{"compound": "Pt₅Co(110) slab", "space_group": "P4/mmm, tetragonal", "system": "7.7 Å thick", "method": "SOGGA", "density of states within about 0.2 eV of the Fermi energy [states/eV per atom]": 1.357, "spin polarization around the Fermi energy [%]": -12.90, "maximum spin magnetic moment on a single atom [μ_B]": 2.051}
{"compound": "double perovskite WCdBa₂O₆", "system": "mercury replacing cadmium, 1 out of 4", "method": "DFT-HSE06", "substitution energy E_sub [eV]": 2.41}
{"compound": "TiWSi₂(100) slab", "space_group": "Pmn2₁, orthorhombic", "system": "7.9 Å thick", "method": "DFT-PBEsol", "γ_surf [J m-2]": 2.16}
{"compound": "CsH", "space_group": "P63/mmc", "system": "(10-10) surface, 14.9 Å film", "method": "DFT-PBEsol", "ionization potential [eV]": 2.03}
{"compound": "Na₂K₃I₅(010) slab", "space_group": "Immm, orthorhombic", "system": "13.7 Å thick", "method": "DFT-r2SCAN", "EA [eV]": 1.42}
{"compound": "AlPd₂", "space_group": "Pnma, orthorhombic", "method": "DFT (LDA)", "density of states within about 0.4 eV of the Fermi energy [states/eV per atom]": 0.370}
{"compound": "La3N2S", "space_group": "P-3m1", "system": "(11-20) surface, 7.6 Å film", "method": "DFT-PBEsol", "computed bandgap energy [eV]": 0.00}
{"compound": "Ru₃NbGe₂(101) slab", "space_group": "P4/mmm, tetragonal", "system": "11.4 Å thick", "method": "DFT-HSE06", "vacuum work function [eV]": 4.49}
{"compound": "Mo₈TaTi₃(001) slab", "space_group": "Immm, orthorhombic", "system": "4.8 Å thick", "method": "DFT-PBEsol", "vacuum work function [eV]": 3.95}
{"compound": "AlNbTiN", "space_group": "P-6m2, hexagonal", "system": "neutral antisite niobium on the aluminum sublattice (next to 6 Al and 6 Ti), 32 atoms/cell", "method": "DFT (LDA)", "density of states within about 0.4 eV of the Fermi energy [states/eV per atom]": 0.512}
{"compound": "Ni3GaTe2", "space_group": "P63/mmc", "system": "sheet, 4 layers", "method": "rVV10", "density of states within about 0.2 eV of the Fermi energy [states/eV per atom]": 0.692}
{"compound": "Ga₆Co₅(001) slab", "space_group": "Immm, orthorhombic", "system": "6.0 Å thick", "method": "DFT-PBEsol", "vacuum work function [eV]": 4.81}
{"compound": "Ag8Sn3", "space_group": "C2/m", "system": "Sb substituting for Sn (next to 11 Ag and 1 Sn), 1 in 9", "method": "r2SCAN+SOC", "density of states within about 0.4 eV of the Fermi energy [states/eV per atom]": 0.295}
{"compound": "GaAlRh₂Li₄", "space_group": "P-4m2, tetragonal", "method": "LAK", "density of states within about 0.4 eV of the Fermi energy [states/eV per atom]": 0.298, "Li₂RhGa–Li₂RhAl mixing energy (F-43m endmembers as reference) [meV atom⁻¹]": -1.746}
{"compound": "Al₄NiPtRu₂(110) slab", "space_group": "P4/mmm, tetragonal", "system": "4.3 Å thick", "method": "PET-OMat-S (machine-learned potential)", "γ_surf [J m-2]": 1.86}
{"compound": "Co₈Ge₃Si₅", "space_group": "R3, rhombohedral", "method": "DFT-HSE06", "computed energy of the lowest unoccupied state relative to the highest occupied state [eV]": 0.055, "computed max. energy gap near E_F [eV]": 0.304}
{"compound": "Al₅NP₃As(010) slab", "space_group": "Imm2, orthorhombic", "system": "5.7 Å thick", "method": "PET-OMat-S (machine-learned potential)", "γ_surf [J m-2]": 0.89}
{"compound": "Hf₅C₄N", "space_group": "Immm, orthorhombic", "method": "PET-OMat-S (machine-learned potential)", "formation energy [eV per atom]": -1.22}
{"compound": "Zn₃CdS₂Te₂", "space_group": "P3m1, trigonal", "method": "r2SCAN+SOC", "harmonic average of the effective mass of holes over crystal directions [m_e]": 0.235}
{"compound": "AgAuLaGe₂(100) slab", "space_group": "I-4m2, tetragonal", "system": "8.7 Å thick", "method": "DFT-r2SCAN", "mean NN distance [angstrom]": 2.667, "separation of the film's two opposite outermost atomic planes [angstrom]": 7.056, "minimum interatomic distance [angstrom]": 2.444}
{"compound": "ScTe", "space_group": "P63/mmc", "system": "(11-20) surface, 8.1 Å film", "method": "DFT-r2SCAN", "density of states within about 0.4 eV of the Fermi energy [states/eV per atom]": 0.882}
{"compound": "RuNb₂(11-20) slab", "space_group": "P-3m1, trigonal", "system": "9.0 Å thick", "method": "DFT-r2SCAN", "γ_surf [J m-2]": 2.54}
{"compound": "CrCs₄Te₄", "space_group": "I-42m, tetragonal", "method": "DFT-HSE06", "computed bandgap energy [eV]": 1.13}
{"compound": "ZnMgSr₂", "space_group": "Fm-3m, cubic", "method": "DFT-r2SCAN", "density of states within about 0.2 eV of the Fermi energy [states/eV per atom]": 0.757, "average v_F [10⁵ m/s]": 5.044}
{"compound": "PtSn₄S₃Se₇", "space_group": "Cm, monoclinic", "system": "atomically thin sheet, 2 layers thick", "method": "rVV10", "cleavage energy [J m-2]": 0.43}
{"compound": "half-Heusler RhHfAs(110) slab", "space_group": "F-43m, cubic", "system": "6.4 Å thick", "method": "r2SCAN+SOC", "remark": "doubtful", "vacuum work function [eV]": 4.02}
{"compound": "zinc-blende CdS", "system": "iridium replacing cadmium, 1 out of 16", "method": "DFT-r2SCAN", "substitution energy E_sub [eV]": 3.41}
{"compound": "NiNb₂(100) slab", "space_group": "I4/mcm, tetragonal", "system": "12.3 Å thick", "method": "DFT (LDA)", "density of states within about 0.2 eV of the Fermi energy [states/eV per atom]": 1.218}
{"compound": "Ag₅ZrSc₄(110) slab", "space_group": "P4/mmm, tetragonal", "system": "4.7 Å thick", "method": "DFT-r2SCAN", "mean NN distance [angstrom]": 2.792, "separation of the film's two opposite outermost atomic planes [angstrom]": 2.485, "minimum interatomic distance [angstrom]": 2.782}
{"compound": "PdNbHf", "space_group": "P4/nmm, tetragonal", "method": "MACE-MPA-0 (machine-learned potential)", "Voigt–Reuss–Hill shear modulus [GPa]": 55.05, "Young's modulus (Voigt–Reuss–Hill average) [GPa]": 145.4, "single-crystal elastic constant C11 [GPa]": 190.2, "single-crystal elastic constant C12 [GPa]": 112.6, "single-crystal elastic constant C13 [GPa]": 97.71, "single-crystal elastic constant C33 [GPa]": 218.4}
{"compound": "Al₂AuSc₃", "space_group": "P4/mmm, tetragonal", "method": "AM05", "remark": "doubtful: it includes the strain energy of another functional's geometry", "formation energy [eV per atom]": -0.56}
{"compound": "ScCaB₄(11-20) slab", "space_group": "P6/mmm, hexagonal", "system": "9.5 Å thick", "method": "DFT-HSE06", "remark": "doubtful: it includes the strain energy of another functional's geometry", "γ_surf [J m-2]": 2.18}